Calculated properties

OH-covered m-HfO$_{2}$(-111) (terminal hydroxyls: 2.3 nm⁻², bridging hydroxyls: 2.3 nm⁻²), reaction aniline → NHPh* + H* (by N-H scission), supercell area 1.31 nm², p$_{gas}$ = 10 Pa | transition-state theory on optB88-vdW//r²SCAN+rVV10 (remark: r2SCAN+rVV10 missed its lab check on sticking probabilities; the adsorbed and transition states count from slightly different forms of the surface; the product can fall back, so it assumes a further step that takes 1 s; the reference surface relaxed to a lower form; the surface rearranged as it relaxed; with estimated vibrations) | common logarithm of the net per-site reaction rate in s⁻¹ at 150 °C, competition from other reactions ignored -8.0 | common logarithm of the net per-site reaction rate in s⁻¹ at 250 °C, competition from other reactions ignored -6.4 | common logarithm of the net per-site reaction rate in s⁻¹ at 350 °C, competition from other reactions ignored -6.6 | common logarithm of the net per-site reaction rate in s⁻¹ at 450 °C, competition from other reactions ignored -7.4
TiCl4 adsorbed on fluorinated monoclinic ZrO2(-111), with 18.0 F per nm², coverage 0.75 per nm², intact | r²SCAN+rVV10 (remark: partly dissociated, with a bond stretched by over 18%; the surface is metastable, as it has a lower form; a bond of the surface opens) | energy cost of deforming the surface to its adsorbed geometry 2.07 eV | deformation energy of the adsorbate 2.16 eV | interaction energy (E$_{int}$) of the distorted fragments, adsorbate and surface -5.20 eV | non-local van der Waals contribution to the adsorption energy -0.49 eV | change in zero-point vibrational energy on adsorption 0.03 eV | harmonic wavenumber of the highest-frequency adsorbate mode 471 1/cm
diamond cubic Si (space group Fd-3m), Hf on Si's site, neutral, Hf relaxed off the site | PBEsol (partly with r²SCAN force constants) + T-matrix and Boltzmann transport (remark: the same calculation in r2SCAN missed its lab check; rough, as it's largely extrapolated to long waves; from a small supercell, whose images affect the defect strongly) | κ$_{lat}$(300 K) at a defect concentration of 1×10²¹ cm⁻³ 11.7 W m⁻¹ K⁻¹
loss of CH$_{3}$CH(CH$_{2}$)CH$_{3}$ from Ti(CH$_{3}$CH(CH$_{2}$)CH$_{3}$)F$_{3}$* to form TiF$_{3}$* + CH$_{3}$CH(CH$_{2}$)CH$_{3}$* on γ-TiAl(110) (Al-terminated) | r²SCAN+rVV10//rev-vdW-DF2 (remark: the same calculation in rev-vdW-DF2 missed its lab check; the slab's lower magnetic state isn't used) | activation energy from the adsorbed reactant 1.13 eV
Lu-Ni-Al compound LuNiAl (space group P-62m), structure optimized with r2SCAN | PBEsol + Boltzmann transport with a constant mean free path (remark: not checked against measurements) | transverse orbital magnetoresistance ratio averaged over three axes for field times mean free path of 100 T nm 2.5 % | transverse orbital magnetoresistance ratio averaged over three axes for field times mean free path of 1000 T nm 55 % | longitudinal orbital MR ratio [ρ(B) − ρ(0)]/ρ(0) at Bℓ = 100 T nm, three-axis mean 1.4 % | longitudinal orbital MR ratio [ρ(B) − ρ(0)]/ρ(0) at Bℓ = 1000 T nm, three-axis mean 25 %
gallium arsenide (space group F-43m), ordered alloy with B substituting for 1 of 8 Ga atoms, electrically neutral F-43m cell of Ga$_{7}$BAs$_{8}$, tensile test along [111], fully relaxed apart from the imposed strain | RPBE | true stress in tension at 8.4% strain 7.12 GPa | true stress in tension at 8.8% strain 6.68 GPa | true stress in tension at 10% strain 6.51 GPa
water-solvated [Co(C$_{2}$H$_{6}$O$_{7}$P$_{2}$)(H$_{2}$O)$_{4}$] complex, octahedral, quartet, ligand bound by 2 phosphoryl O, protonated at alcohol O and phosphoryl O ×2; ligand, in any protonation state: 1-hydroxyethane-1,1-diphosphonate | ωB97M-V/SMD//B3LYP-D4 with no outer waters | IAO partial charge of Co 1.42 e | intrinsic atomic orbital charge on the 1-hydroxyethane-1,1-diphosphonate ligand -1.61 e | mean IAO partial charge on the H₂O ligands 0.05 e | partial charge on the most positive H atom from intrinsic atomic orbital analysis 0.434 e | Co atomic spin density 2.80
gas-phase reaction ScCp2(SiMe3) → ScCp2 + SiMe3 | CCSD(T)//PBE0-D3(BJ) (remark: not checked against measurements) | bond dissociation energy at 298 K (as an enthalpy) 237.3 kJ mol⁻¹
gallium nitride (space group P6$_{3}$mc), ordered alloy with Cd substituting for 1 of 8 Ga atoms, WZ structure, P3m1 Ga$_{7}$CdN$_{8}$ cell, charge state q = 0 | DFT-PBEsol | average lattice parameter a referred to the host unit cell 3.218 Å | average lattice constant ⟨c⟩ in terms of the host cell 5.298 Å
the gas-phase ion-pair formation e⁻ + InCl2(dmp) → InCl2⁻ + dmp⁺ (rearranged) + e⁻, dmp: 3-dimethylaminopropyl | B2GP-PLYP-D3(BJ)//ωB97X-D3(BJ) (remark: not checked against measurements) | thermochemical threshold E$_{th}$(0 K) 5.17 eV
bare C54 TiSi$_{2}$(001) surface, reaction BuSH → C4H9S* + H* (by C-H scission; BuSH = butanethiol), supercell area 1.57 nm², p$_{gas}$ = 10 Pa | transition-state theory on r²SCAN+rVV10 (remark: this method missed its lab check on sticking probabilities; other bonds change too; the slab has a lower form; with estimated vibrations) | log10 of the first-order pre-exponential factor for reaction of the adsorbed species in s⁻¹ at 250 °C 12.9 | decadic logarithm of the rate coefficient in s⁻¹ for reaction out of the adsorbed state at 250 °C 3.8
gaseous hexafluoroacetylacetone (enol) (Hhfac), F atom (bonded to C; F-C 1.34 Å; one of 3 alike), isolated-molecule calculation | r²SCAN on r²SCAN+rVV10 geometries | F Bader charge (ground state) -0.65 e | final-state Bader charge of F, including the core-hole charge 0.08 e | initial-state F 1s CLS range over like atoms (max − min) 0.12 eV
amorphous In-Zn mixed oxide with a molar In-to-Zn ratio of 1:3, O atom (bonded to 1 In and 3 Zn; 3.15 Å from the defect) at an O vacancy holding two H (charge 0; as two H on metals; the missing O was bonded to 1 In and 3 Zn; nearest metals Zn at 2.1 Å, Zn at 2.1 Å, Zn at 2.3 Å, In at 2.3 Å and Zn at 3.2 Å) | LAK on r²SCAN geometries (remark: such values missed their lab check; a learned potential made the glass) | ¹⁷O C_Q 1.87 MHz
S in place of one Rh atom 5.2 Å below the Rh(110) surface | r²SCAN+rVV10 on rescaled rev-vdW-DF2 geometries (remark: the same calculation in rev-vdW-DF2 missed its lab check on pure metals) | substitution energy of S for Rh (S referenced to gas-phase H$_{2}$S minus H$_{2}$, Rh to solid Rh) 0.93 eV
loss of one O atom from adsorbed HCOOH to the Ru(0001) surface, leaving CHOH* and O* | rev-vdW-DF2 (remark: this method missed its lab check) | activation energy from the adsorbed reactant 0.59 eV | transition-state energy relative to the gas-phase reactant -0.25 eV
rutile TiO2 (space group P42/mnm), F on O's site | DD-RSH-CAM | minimum F–Ti interatomic distance in charge state +1 2.11 Å | off-centre displacement of the F atom at charge +1 0.03 Å | minimum F–Ti interatomic distance in charge state 0 2.09 Å | off-centre displacement of the F atom at charge 0 0.04 Å
AlCl3 adsorbed on fluorinated MgO(111), with 13.1 bridging F per nm², coverage 1.09 per nm², intact | RPBE-D3//r²SCAN+rVV10 (remark: not checked against measurements; counts from the monomer, though the vapour can be largely dimers) | energy of adsorption, negative when adsorption is favorable -0.57 eV
bare Pnma-NiSi(010) (shortest cell edge along b), O atom (bonded to 2 O) of intact adsorbed O3, surface coverage 0.89 nm⁻² | RPBE ΔSCF on r²SCAN+rVV10 geometries (remark: not checked against measurements; the thin slab distorts; the surface is metastable, as it has a lower form; at best metastable, as a reacted form is lower) | core-level O 1s binding-energy shift (relative to O bonded to 2 O in gaseous O3, after adding the adsorbate-free surface's work function) -9.90 eV
aqueous [MoOF3(OH)(H2O)], distorted octahedral, singlet | ωB97M-V/SMD//B3LYP-D4 with no outer waters | lowest Mo–F bond order (Wiberg) 0.62 | highest molybdenum–fluorine Wiberg bond order 0.65 | WBI(Mo–O$_{oxo}$) 1.96 | Wiberg index W_Mo–OH 1.02 | Mo–OH2 Wiberg bond index 0.17
cyclo[CH$_{2}$CH$_{2}$CH$_{2}$CH$_{2}$CH$_{2}$CH$_{2}$CH$_{2}$CH$_{2}$] on Al-terminated θ-CuAl$_{2}$(001) | detailed balance with unit sticking on optB88-vdW//rev-vdW-DF2 (remark: the same calculation in rev-vdW-DF2 missed its lab check on binding energies) | log10 of the rate constant for desorption in s⁻¹ at 200 °C 9.8 | log10 of the rate constant for desorption in s⁻¹ at 300 °C 10.8 | log10 of the rate constant for desorption in s⁻¹ at 400 °C 11.6
Si dangling bond back-bonded to two Si and one O near the HfO$_{2}$/Si(001) interface, 0.6 Å into the Si from interface 2, the lower (001) face of Si against HfO2, total charge +1, reaction: Si-H → bare Si + H in a nearby bond | HSE06 + transition-state theory with a kT/h prefactor (remark: one path at one site in one model; this method missed its lab check) | log10 of the ZPE-corrected reverse rate constant in s⁻¹ at 125 °C 6.3 | log10 of the ZPE-corrected reverse rate constant in s⁻¹ at 400 °C 9.2
α-quartz silica, O vacancy neighboring a substitutional P impurity at the Si site, net spin moment: 0 μB for charge +3, 1 μB for charge +2, metastable defect configuration for charge +2 | DFT-r2SCAN (remark: it has rearranged away from the named sites; the pair isn't bound at some charges; an unsure charge correction; such energies were too low in their lab check) | E$_{em}$^vert (e⁻ capture, initial q = +3) 2.10 eV | vertical absorption energy for exciting an electron from the defect at charge +2 to the conduction band 6.30 eV | vertical PL energy, valence band hole captured by the defect at q = +2 0.31 eV | vertical excitation energy from the VBM to the defect level, initial charge state +3 4.50 eV
gas-phase reaction Rh(acac)(cod) + H2 → RhH(cod) + Hacac, acac: acetylacetonato, cod: 1,5-cyclooctadiene | ωB97M-V//PBE0-D3(BJ) (remark: not checked against measurements; the saddle lies below the separated products; oxidative addition wasn't searched) | Δ‡H (one step, 298 K, from separated reactants) 115.8 kJ mol⁻¹ | single-step Gibbs energy of the transition state relative to separated reactants at 298 K and 1 bar 145 kJ mol⁻¹ | single-step Gibbs energy of the transition state relative to separated reactants at 500 K and 1 bar 168 kJ mol⁻¹ | single-step Gibbs energy of the transition state relative to separated reactants at 700 K and 1 bar 192 kJ mol⁻¹
amorphous multicomponent oxide with In, Ga and Zn cations in a mole ratio of 2:1:1, O atom (bonded to 3 Ga; 3.17 Å from the defect) at an O vacancy holding one H (charge -1; as H on metal; the missing O was bonded to 2 Ga and 1 Zn; nearest metals Ga at 1.7 Å, Ga at 1.9 Å, Zn at 2.4 Å, Ga at 2.6 Å and Ga at 3.7 Å) | HSE06 on r²SCAN geometries (remark: such values missed their lab check; a learned potential made the glass; the structure isn't a minimum in HSE06; metals trap two of the electrons, and in HSE06 such forms are almost never as stable as charge +1) | ¹⁷O C_Q 6.01 MHz
copper (space group Fm-3m), cleavage along a (111) plane doped with Pb at Cu sites, 1 Pb per 4 primitive in-plane unit cells (planar density 4.52 × 10¹⁴ cm⁻²), electrically neutral cell, fracture plane between layers initially 2.06 Å apart | RPBE on rescaled r²SCAN geometries (remark: not checked against measurements) | relaxed W$_{sep}$ (total for the two surfaces) 0.751 J m-2
an isolated pair of neutral F and Ir atoms, lowest electronic state found, positive if the Ir end is positive | scalar-relativistic r²SCAN | dipole moment μ at an interatomic distance of 0.5 Å -4.04 D | dipole moment μ at an interatomic distance of 0.6 Å -2.57 D | dipole moment μ at an interatomic distance of 0.7 Å -2.22 D | dipole moment μ at an interatomic distance of 0.8 Å -2.60 D | dipole moment μ at an interatomic distance of 0.9 Å -3.33 D | dipole moment μ at an interatomic distance of 1 Å -3.55 D
amorphous multicomponent oxide with In, Ga and Zn cations in a mole ratio of 1:1:4, Ga atom (bonded to 4 O at 1.82 to 1.88 Å), melt-quench model no. 1, without defects | LAK on r²SCAN geometries (remark: such values missed their lab check; a learned potential made the glass) | ⁷¹Ga NMR quadrupolar coupling parameter C_Q 15.8 MHz
formation of SiH$_{3}$SiH$_{2}$* and HCl* from Si$_{2}$H$_{6}$* and Cl* on the silicon-terminated TiSi(210) surface (indexed with b < c < a) | rev-vdW-DF2 (remark: this method missed its lab check; an adsorbate has partly split; the barrier may be too low, as DFT didn't follow the whole path; the barrier may be far too high, as the path may not begin at the reactant's lowest pose) | activation barrier with respect to the separately adsorbed reactants 2.11 eV
molybdenum interstitial in amorphous Ga$_{2}$O$_{3}$, net charge +5, mean of per-cell minimum-energy sites | DFT-r2SCAN (remark: a learned potential made the glass) | electrons lost by Mo according to Bader charge analysis 2.58 e | total magnetic moment 1 μ_B
bis(N,N'-diisopropylacetamidinato)nickel adsorbed on hydroxylated α-Al2O3(0001), with 15.3 bridging OH per nm², molecularly adsorbed at 0.73 per nm² | r²SCAN+rVV10 | closest H···N hydrogen-bonding contact, surface O-H as donor 2.34 Å | largest adsorption-induced change in Ni-N bond length 0.030 Å | largest adsorption-induced change in C-N bond length 0.016 Å
Hf$_{0.5}$Zr$_{0.5}$O$_{2}$ (polar orthorhombic, Pca2_1) co-doped with Al on 6.25% and Ce on 3.12% of cation sites, with charge-compensating vacancies on 1.56% of the O sublattice, no applied stress, one SQS realization with cell contents Zr$_{15}$Hf$_{14}$Al$_{2}$CeO$_{63}$ | DFT-HSE06 (remark: not checked against measurements) | Hill average of the bulk modulus, K$_{H}$ 198 GPa | VRH shear modulus 95 GPa
platinum silver phosphide (Pt$_{5}$AgP) (space group P4/mmm), structure optimized with r2SCAN | r²SCAN + Boltzmann transport with a constant mean free path (remark: not checked against measurements; the lattice has imaginary phonons at 295 K in one or more functionals) | transverse orbital magnetoresistance ratio averaged over three axes for field times mean free path of 100 T nm 2.3 % | transverse orbital magnetoresistance ratio averaged over three axes for field times mean free path of 1000 T nm 57 % | longitudinal orbital MR ratio [ρ(B) − ρ(0)]/ρ(0) at Bℓ = 100 T nm, three-axis mean 0.82 % | longitudinal orbital MR ratio [ρ(B) − ρ(0)]/ρ(0) at Bℓ = 1000 T nm, three-axis mean 18 %